First-principles data

| Compound | System | Method | Remark | Result |
|---|---|---|---|---|
| interstitial C near the interface of nitrided SiO2 on 4H-SiC(11-20) | 0.9 Å into the amorphous SiO2 from interface 2, bonded to 1 N at charge +2, bonded to 1 H + 1 O + 2 Si at charge -2 | HSE06 hybrid DFT | one site in one model; this method missed its lab check | effective electron correlation energy, U_eff, of the defect in charge state +1 0.18 eV |
| interstitial hydrogen near the SiO₂-on-Si₀.₅Ge₀.₅(001) interface, Si₀.₅Ge₀.₅ strained to Si | site in a-SiO₂ at 5.4 Å from interface no. 1, bound to 1 O in the +1 state and to 1 Si in the -1 state | HISS | one site in one model; its depth differs with its charge; the same calculation in HSE06 missed its lab check | effective electron correlation energy, U_eff, of the defect in charge state 0 -0.89 eV |
| N_O near the a-Al₂O₃/a-InGaZn₄O₇ interface | interface 1, depth 6.4 Å into a-InGaZn₄O₇, CN(Ga) = 1, CN(In) = 1, CN(Zn) = 2 | HISS | one site in one model; a nearby site is lower; a lower state of another sort isn't counted; includes a wider rearrangement of the stack; not converged with the cell's size; the same calculation in HSE06 missed its lab check | effective electron correlation energy, U_eff, of the defect in charge state +4 -0.31 eV |
| Ta on Hf's site near the interface of monoclinic HfO2(001) on amorphous SiO2 | 1.0 Å into the monoclinic HfO2 from interface 2, at a site bonded to 7 O | TASK | one site in one model; the same calculation in HSE06 missed its lab check | effective electron correlation energy, U_eff, of the defect in charge state 0 0.58 eV |
| interstitial hydrogen near the 4H-SiC(0001)/Al₂O₃ interface | 2.4 Å into the amorphous Al₂O₃ from interface 2, the C face, (0001̄), of 4H-SiC against Al₂O₃, bonded to 1 O at charge +1, bonded to 2 Al at charge -1 | r2SCAN meta-GGA | one site in one model; the H stays a proton, with its electrons on the stack's own atoms; its depth differs with its charge; the same calculation in HSE06 missed its lab check | effective electron correlation energy, U_eff, of the defect in charge state 0 -4.39 eV |
| a Si vacancy near the interface of Si2N2O on Si(001) | 2.3 Å into the Si from interface 1, at a site bonded to 4 Si | r2SCAN meta-GGA | one site in one model; a nearby site is lower; a lower state of another sort isn't counted; includes a wider rearrangement of the stack; the same calculation in HSE06 missed its lab check | effective electron correlation energy, U_eff, of the defect in charge state 0 0.86 eV |
| interstitial H near the interface of nitrided SiO2 on Si0.75Ge0.25(110) strained to Si | site in a-SiO₂ at 5.1 Å from interface no. 2, bound to 1 O in the +1 state and to 1 Si in the -1 state | r2SCAN meta-GGA | one site in one model; its depth differs with its charge; the same calculation in HSE06 missed its lab check | effective electron correlation energy, U_eff, of the defect in charge state 0 -1.84 eV |
| interstitial Zn near the a-SiO₂/a-InGaZnO₄ interface in structure model 2 | on the a-SiO₂ side, 0.7 Å from interface 1, bonds to O: 4 at charge +2, 4 at charge 0 | HSE06 hybrid DFT | one site in one model; includes a wider rearrangement of the stack; not converged with the cell's size; this method missed its lab check | effective electron correlation energy, U_eff, of the defect in charge state +1 -0.78 eV |
| V_Al near the interface of coherently strained Al₀.₅Ga₀.₅N on GaN(0001) | 4.1 Å into Al₀.₅Ga₀.₅N off interface 1, where GaN presents its Ga face (0001) to Al₀.₅Ga₀.₅N, 4×N coordination | TASK | one site in one model; a broken-symmetry spin state; the same calculation in HSE06 missed its lab check | effective electron correlation energy, U_eff, of the defect in charge state 0 0.84 eV |
| Zn on Hf's site near the interface of amorphous HfO2 on amorphous InGaZn4O7 | 1.9 Å into the amorphous HfO2 from interface 2, at a site bonded to 8 O | HSE06 hybrid DFT | one site in one model; includes a wider rearrangement of the stack; involves a charge at which the stack's own anions bond to each other; not converged with the cell's size; a charge may be bound only by the small cell; this method missed its lab check | effective electron correlation energy, U_eff, of the defect in charge state -1 -1.44 eV |
| V_N defect in the interface region of Al₂SiO₅ on GaN(0001) | 6.2 Å into the GaN from interface 2 (N-face (0001̄) GaN against Al₂SiO₅), site bonded to 4 Ga | HISS | one site in one model; the same calculation in HSE06 missed its lab check | effective electron correlation energy, U_eff, of the defect in charge state +2 -0.14 eV; effective electron correlation energy, U_eff, of the defect in charge state +1 2.74 eV; effective electron correlation energy, U_eff, of the defect in charge state 0 0.07 eV |